Calculated properties

1. Fm-3m Pt(100) on F-43m ZnSe(100), fit 2: r2SCAN+rVV10 shortest distance across the interface 2.42 Å, dipole-induced potential shift at the interface -0.397 eV